Calculated properties

DFT-r2SCAN gives a Cl-on-O substitution paired with a Hf-on-Al substitution (ClO–HfAl) in sapphire (Al2O3) (most stable configuration of each charge state) (remark: the supercell may bias an open shell's anisotropy; not checked against measurements) a dE_f/dε_∥ ((001) biaxial strain, tension positive, charge state +1, E_F = E_VBM) of -531 meV/%, a lowest slope of formation energy vs. tensile strain among defect orientations, uniaxial stress along [100], charge +1, Fermi level at the valence band maximum of -214 meV/% and an upper limit over orientations of the formation energy vs. tensile strain slope, uniaxial stress along [100], charge +1, Fermi energy at the valence band edge of -165 meV/%.